Q: What does HSE06 on r2SCAN geometries give for a Zn atom (bonded to 4 O; 3.51 Å from the defect) at an O vacancy (charge +2; the missing O was bonded to 4 Zn; nearest metals Zn at 1.9 Å, Zn at 2.0 Å, Zn at 2.1 Å, Zn at 2.9 Å and Zn at 3.3 Å) in indium zinc oxide (amorphous, 1 In per 5 Zn) (remark: such values missed their lab check; a learned potential made the glass)?
A: The ⁶⁷Zn NMR quadrupolar coupling parameter C_Q is 14.3 MHz.

Task: estimate the r2SCAN meta-GGA result for a Zn atom (bonded to 4 O; 3.17 Å from the defect) at interstitial H (charge -1; as a hydroxyl; nearest metals Zn at 2.5 Å, Zn at 2.6 Å, Zn at 2.7 Å, Zn at 2.7 Å and In at 2.9 Å) in indium zinc oxide (amorphous, 1 In per 3 Zn) (remark: such values missed their lab check; a learned potential made the glass; it may ionize in a larger cell; metals trap two of the electrons, and in HSE06 such forms are almost never as stable as charge +1; includes a lasting rearrangement of the glass).
Answer: ⁶⁷Zn NMR quadrupolar coupling parameter C_Q 14.6 MHz and asymmetry parameter η of the electric field gradient tensor 0.54

Task: estimate the LAK on r2SCAN geometries result for a Zn atom (bonded to 4 O; 3.26 Å from the defect) at interstitial H (charge -1; as H on metal; nearest metals Zn at 1.8 Å, In at 2.0 Å, Zn at 2.8 Å, Zn at 3.0 Å and In at 3.0 Å) in indium zinc oxide (amorphous, 1 In per 2 Zn) (remark: such values missed their lab check; a learned potential made the glass; usually not the lowest form at this charge).
Answer: ⁶⁷Zn NMR quadrupolar coupling parameter C_Q 23.4 MHz

Task: estimate the r2SCAN meta-GGA result for a Zn atom (with a share of the trapped electrons; neighbours O at 2.01, 2.08 and 2.25 Å; nearest metal Zn at 2.52 Å; 2.78 Å from the defect) at interstitial H (charge -1; as a hydroxyl; nearest metals Zn at 2.5 Å, Zn at 2.5 Å, Zn at 2.8 Å, Zn at 2.9 Å and Ga at 3.0 Å) in gallium zinc oxide (amorphous, 1 Ga per 5 Zn) (remark: such values missed their lab check; a learned potential made the glass; metals trap two of the electrons, and in HSE06 such forms are almost never as stable as charge +1; includes a lasting rearrangement of the glass).
Answer: ⁶⁷Zn NMR quadrupolar coupling parameter C_Q -21.3 MHz and asymmetry parameter η of the electric field gradient tensor 0.36